| formula | space group | theory | result |
|---|---|---|---|
| Sr3Zn2 | Cmmm | r²SCAN | density 3.59 g/cm³; cohesive energy 1.82 eV/atom |
| tetragonal Cu₂BeGeS₄ | I4̄2m, No. 121 | perturbation theory (r2SCAN) | electronic permittivity, as AMSET was given it 7.9 |
| rhombohedral Sr₄ZrO₆ | R3̄c, No. 167 | an optimally tuned hybrid with spin-orbit coupling | calculated band gap 6.04 eV |
| AuAlTe2 | I-42d | r2SCAN+rVV10 | shear modulus 20 GPa; Young's modulus 54 GPa |
| NdTiGe | P4/nmm | r²SCAN | bulk modulus 79 GPa |
| tetragonal Al₂SbP | I4̄2d, No. 122 | r2SCAN+rVV10 | density 3.52 g/cm³; energy above competing phases 36 meV/atom; cohesive energy 3.90 eV/atom |
| rhombohedral Y₂CSe | R3̄m, No. 166 | HSE06 | lattice thermal conductivity along a at 300 K by the Boltzmann equation in HSE06 8.89 W/(m K); lattice thermal conductivity along b at 300 K by the Boltzmann equation in HSE06 8.89 W/(m K); lattice thermal conductivity along c at 300 K by the Boltzmann equation in HSE06 9.15 W/(m K); free path beyond which half of the heat is carried at 300 K by the Boltzmann equation in HSE06 21.5 nm; mean lattice thermal conductivity with one isotope of each element at 300 K by the Boltzmann equation in HSE06 9.32 W/(m K); share of the heat-carrying phonons' scattering that is by four-phonon collisions at 300 K by the Boltzmann equation in HSE06 7.5 % |
| monoclinic arsenic telluride | - | r²SCAN | electronic permittivity by r2SCAN 29.61 |